Computed values

ZrCo2P2 (space group P-3m1) by AM05 -> formation energy from the elements -1.0 eV per atom
InScO$_3$ (space group R3c) by r²SCAN -> calculated smallest direct gap 3.509 eV
Cu$_3$AuF$_8$ (space group C2/m) by r²SCAN+D3(BJ) (remark: not the ground state) -> maximum phonon frequency at Γ (simulation cell) 545.6 1/cm, highest spin moment of any atom 0.781 μB, energy of mixing ΔE$_{mix}$ (reference states: AuF$_2$ and CuF$_2$, both in space group Cmce) 7.136 meV per atom
Zn5Se3STe (space group Cm), +2% biaxial strain in the (001) plane, other dimensions held by r²SCAN -> calculated smallest direct gap 1.410 eV